{"formula": "Au_3 cluster supported on a WS₂ monolayer", "case": "most stable three-dimensional or standing geometry", "xc": "r2SCAN+rVV10", "minimum intra-cluster Au-Au bond length [angstrom]": 2.58, "minimum distance to surface S atoms [angstrom]": 2.32, "sum of the Bader charges of the cluster atoms [e]": -0.01, "cluster-projected net spin moment, Hirshfeld scheme [Bohr magnetons]": 0.5, "cluster adhesion energy referenced to the unrelaxed gas-phase cluster in its supported shape (positive means bound) [eV]": 2.09}
{"formula": "a-InGaZnO₄", "case": "In atom (bonded to 5 O; 2.33 Å from the defect) at an O vacancy holding one H (charge +1; as H on metal; the missing O was bonded to 3 In; nearest metals In at 2.0 Å, In at 2.1 Å, In at 2.3 Å, Zn at 3.1 Å and In at 3.1 Å)", "xc": "r²SCAN", "remark": "not checked against measurements; a learned potential made the glass; without the cell's charged background, about 0.2 eV higher per unit of positive charge; with the core hole its sign may differ", "initial-state In 1s core-level shift (CLS) from the mean In binding energy in the defect-free film [eV]": 0.03, "initial-state chemical shift of the In 1s XPS binding energy from the same atom's defect-free value [eV]": 0.57}
{"formula": "amorphous phase of In-Ga-Zn-O with 1:1:2 cation stoichiometry", "case": "O atom (bonded to 2 In and 1 Ga; to 3 In and 1 Ga without the defect; 3.40 Å from the defect) at an O vacancy (charge 0; the missing O was bonded to 3 In and 1 Zn; nearest metals In at 1.8 Å, Zn at 1.8 Å, In at 2.2 Å, In at 2.9 Å and Zn at 3.7 Å)", "xc": "r²SCAN", "remark": "not checked against measurements; a learned potential made the glass; with the core hole its sign may differ", "initial-state O 1s core-level shift (CLS) from the mean O binding energy in the defect-free film [eV]": 0.61, "initial-state chemical shift of the O 1s XPS binding energy from the same atom's defect-free value [eV]": -0.10}
{"formula": "a-Si₃N₄ slab terminated by NH₂ (4.3 nm⁻²) and NH (4.3 nm⁻²)", "case": "reaction BuNH2 → C4H10N* + H* (by N-H scission, opening one of the surface's Si-N bonds; BuNH2 = butylamine), 10 Pa gas pressure, 1.16 nm² cell", "xc": "transition-state theory on ωB97M-V//r2SCAN+rVV10", "remark": "r2SCAN+rVV10 missed its lab check on sticking probabilities; its edge-sharing tetrahedra may be unusually reactive; one patch of a glass that a learned potential made; the slab has a lower form; with estimated vibrations", "log10[k(250 °C)/s⁻¹] for the adsorbed precursor state reacting": -2.9}